First-principles data

crystal & symmetry & system & functional & remark & result \\
\hline
InGaZnO4 in the amorphous phase & - & In atom (bonded to 6 O at 2.04 to 2.53 Å), defect-free, melt-quenched sample 8 & r2SCAN with semicore states & such values missed their lab check, which had only other elements; a learned potential made the glass & quadrupole coupling constant C_Q of ¹¹⁵In -250 MHz \\
Si(111) surface with each topmost Si atom bonded to one F atom & - & etch step (*Si)2SiF2 + H2O(g) → (*Si)SiF2(OH) + *SiH (H2O breaking the Si-Si back bond; once the site has reacted with 1 F2), lateral cell size: 1.15 nm² & HSE06-D3(BJ)//r2SCAN+rVV10 with a ωB97M-V cluster correction & not checked against measurements; an adsorbed atom starts beneath the surface & E_ads of the reactant (negative if bound) -0.33 eV \\
Heusler AlScPd2 & - & Fuchs–Sondheimer p = 0, no grain-boundary scattering, averaged over orientations & r2SCAN + a Boltzmann size-effect model & not checked against measurements; its bulk resistivity comes from a calculation that missed its lab check; the lattice has imaginary phonons at 295 K in one or more functionals & resistivity of a 5 nm wide square wire at 295 K 42.2 uOhm cm; resistivity of a 10 nm wide square wire at 295 K 31.3 uOhm cm; resistivity of a 20 nm wide square wire at 295 K 25.9 uOhm cm; resistivity of a 50 nm wide square wire at 295 K 22.9 uOhm cm \\
atomic O adsorbed on Si-terminated tetragonal MoSi2(112) precovered with 12.1 O per nm² & - & periodic surface cell of 1.24 square nanometres & rev-vdW-DF2 & the surface itself rearranges; the layer rearranges into a higher form than its reference, and a lower one may exist; the layer has a lower arrangement that the search missed; may include a further rebuilding of the surface & sum of net atomic Bader charges over the adsorbate -1.59 e; ΔΦ (after minus before adsorption) 0.18 eV; highest harmonic vibrational frequency of the adsorbate 753 cm^-1 \\
(100) slab in vacuum with 8 cation layers cleaved from bulk rock-salt MgO (space group Fm-3m) & - & in-plane cell optimized, areas taken as A0 (as cut), no surface passivation & r2SCAN+rVV10 & not checked against measurements & avg. bond length of surface O (CN = 5) 2.08 Å; mean Bader charge qB of μ_5-O at the surface -1.67 e \\
transition state of the gas-phase reaction Al(CH3CH(CH3)O)(CH3)2 + cyclo[OSiH2OSiH2] → Al(OSiH2OSiH2CH3)(CH3CH(CH3)O)(CH3) & - & singlet path; second reactant: a molecular model of a siloxane ring of two Si; surface modeled: silica & ωB97X-D3(BJ) & - & imaginary frequency magnitude 180 cm^-1; length of the extra aluminum-silicon bond connecting the two reaction partners 2.84 Å; Al-Si MBO (additional reactant–reactant bond) 0.12; q_Hirshfeld (first reactant fragment) 0.12 e \\
β-Si3N4(0001) bearing 6.0 NH2 groups and 6.0 NH groups per nm² & - & reaction N-H* + HfCl4 → N-HfCl3* + HCl (first ligand exchange), 1.50 nm² simulation cell & transition-state theory on RPBE//r2SCAN+rVV10 & r2SCAN+rVV10 missed its lab check on barriers; a lower path may exist; the products lie above the transition state & lg(r/s⁻¹) per free surface site, gas → TS, 1 Torr, 100 °C -14.1; lg(r/s⁻¹) per free surface site, gas → TS, 1 Torr, 200 °C -11.0; lg(r/s⁻¹) per free surface site, gas → TS, 1 Torr, 300 °C -8.9; lg(r/s⁻¹) per free surface site, gas → TS, 1 Torr, 400 °C -7.5 \\
carbon & Fd-3m & tensile axis ∥ [111], all other σij = 0 & r²SCAN & - & smallest Christoffel matrix eigenvalue ρv² over all directions at 12.5% tensile strain 41.6 GPa \\
Ru(0001), with a quarter layer of O in hcp hollows (2×2) & - & Cl atom (in Cl2Si; bonded to Si) of reacted SiHCl3 (split into Cl2Si (on O and Ru), H (on Ru) and Cl (on Ru)), coverage 0.99 per nm² & r2SCAN ΔSCF on r2SCAN+rVV10 geometries & not checked against measurements; other products may be lower & Cl 2p3/2 XPS chemical shift referenced to Cl bonded to Si in the free SiHCl3 molecule after addition of the adsorbate-free surface's work function -2.64 eV; initial-state term of ΔEB(Cl 2p3/2) relative to Cl attached to Si in SiHCl3 gas, after adding the work function Φ of the adsorbate-free surface -0.40 eV; Cl 2p3/2 core-level shift minus its initial-state part, both relative to Cl bonded to Si in gas-phase SiHCl3 and with the adsorbate-free surface work function added -2.24 eV \\
hydroxylated (101) surface of α-cristobalite SiO2, 4.9 OH nm⁻², all single silanols & - & reaction O-H* + AlEt3 → O-AlEt2* + C2H6 (first ligand exchange), 1.63 nm² simulation cell & r2SCAN+rVV10 & - & zero-point energy correction to the activation energy from the adsorbed state -0.10 eV; change in the transition-state energy on including ZPE, versus separated reactants -0.05 eV; zero-point vibrational contribution to ΔE_ads in the pre-reaction state 0.05 eV; zero-point energy correction to the reaction energy from the separated reactants to the separated products 0.03 eV \\
Sc_Al–V_N pair at the 180° (10-10) DW in wurtzite-phase AlN & - & inversion domain boundary of zigzag IDB* type, charge state +1, defect occupying (0.333, 0.667, 0) and (0.333, 0.667, 0.5) in paraelectric-cell coordinates, wall area per defect 93 Å², wall advancing as a flat plane & HSE06 on r2SCAN+rVV10 geometries & not checked against measurements & total barrier to moving the same area of domain wall with no defect present 3.071 eV \\
(Zn, Ti)-codoped w-AlN with Zn on 16.7% and Ti on 16.7% of cation sites & - & zero pressure, one Al32Zn8Ti8N48 SQS & r2SCAN+rVV10 & not checked against measurements & cell length a 3.164 Å; unit-cell parameter c 5.029 Å \\
rutile stannic oxide & P42/mnm & oxygen vacancy next to a substitutional gallium impurity at the tin site, charge +1, atom: Ga with 5 O at 1.84 to 1.98 Å, part of the defect & r²SCAN & - & ground-state q_Bader(Ga) 1.96 e \\
HfF4 adsorbate on the clean (110) surface of molybdenum & - & adsorbed without dissociation, 0.89/nm² & r2SCAN+rVV10 & - & adsorbate charge state from Bader charge analysis (net charge, electron gain negative) -0.66 e; change in surface work function due to the adsorbate 0.24 eV \\
gaseous FeCp2 & - & name: bis(cyclopentadienyl)iron & B2GP-PLYP-D3(BJ)//ωB97X-D3(BJ) & this method's mean absolute error is over its lab check's limit & AIE 6.45 eV \\
zinc-blende InP & F-43m & vacancy of In, net spin 1 μB at charge -2 and 0 μB at charge -3 & HISS & such values missed their lab check & emission FWHM at 0 K for hole capture in charge state -3 0.15 eV \\
neutral F atom interacting with a neutral Sr atom in vacuum & - & zero of energy at infinitely separated atoms, lowest electronic state obtained & scalar-relativistic Hartree-Fock & not checked against measurements & interaction potential at an internuclear distance of 1.6 Å -0.303 eV; interaction potential at an internuclear distance of 1.8 Å -3.137 eV \\
Si substituting for Co at the coincidence interface of B20 CoSi(001) with bcc Ta(110) & - & one antisite atom per 1.15 nm², matched at 6:15 surface cells, rotated by 1°, Ta strained by 2.7% and -3.2% & r²SCAN & not checked against measurements; an idealized interface, with no sites tried inside the Ta; the host has moments that may be an artifact; the interface was relaxed in a higher electronic state; the conductor would break within itself first & ΔE_seg (free surface) for an antisite atom moving from a bulk CoSi substitutional site onto the CoSi fracture surface, negative if bound -2.49 eV \\
the reaction CH2C* → CHC* + H* on Al/Rh-terminated RhAl(110) & - & - & rev-vdW-DF2 & - & transition-state C–H bond length for the bond being broken 1.51 Å; rigid-slab imaginary frequency at the first-order saddle point, given as a positive number 815 cm^-1; Q_ads^TS (Bader, net) -1.02 e; ΔZPE‡ (forward) -0.16 eV \\
neutral Ti atom interacting with a neutral Bi atom in vacuum & - & lowest state found, E_int/Vnn, with Vnn the nuclear repulsion energy & scalar-relativistic r2SCAN & not checked against measurements & screening function at r = 0.7 Å 0.0209; screening function at r = 0.8 Å 0.0145; screening function at r = 0.9 Å 0.0104; screening function at r = 1 Å 0.00761 \\
gaseous NHiPr & - & name: isopropylaminyl radical & B2GP-PLYP-D3(BJ)//ωB97X-D3(BJ) & - & AEA 0.69 eV \\
a-InGaZnO (In:Ga:Zn = 4:2:3) & - & In atom (bonded to 6 O at 2.06 to 2.57 Å), defect-free, melt-quenched sample 5 & r²SCAN & such values missed their lab check, which had only other elements; a learned potential made the glass & quadrupole coupling constant C_Q of ¹¹⁵In -189 MHz; electric-field-gradient (EFG) asymmetry η 0.82 \\
amorphous HfO2 surface at a coverage of 6.7 OH per nm² & - & surface O atom (bonded to 2 H and Hf; donating 2 H bonds to O; 3.0 Å below the adsorbate-free surface's top heavy atom) beside intact adsorbed hexafluoroacetylacetone (enol), surface coverage 0.84 nm⁻² & r2SCAN ΔSCF on r2SCAN+rVV10 geometries & its lab check passed, but had no case like this; one small patch, and a learned potential made the glass; at best metastable, as a reacted form is lower; a bond of the surface opens & oxygen 1s ionisation energy referred to the adsorbate-free surface's vacuum level after calibration against a single measured line 537.36 eV; XPS chemical shift of O 1s from the substrate component 3.01 eV; initial-state component of the O 1s binding energy shift with respect to the substrate line 1.43 eV; O 1s final-state shift vs. the substrate line 1.58 eV \\
gas-phase reaction Si(OCH3)3(CH2CH2CH3) + B(OH)(OSiH3)2 → Si(OCH3)2(CH2CH2CH3)(OB(OSiH3)2) + CH3OH & - & second reactant: a molecular model of boron's hydroxyl; surface modeled: silica & ωB97X-D3(BJ) & - & Si-O bond length in the first product (bond formed by the reaction) 1.66 Å; Mayer's bond order for the new silicon-oxygen bond in the first-listed product 1.03; Hirshfeld (stockholder) charge on the silicon atom at the site of reaction in the first product 0.54 e; new H–O bond length in the second product 0.96 Å; Mayer bond order (MBO) of the newly formed H–O bond in the second product 0.98 \\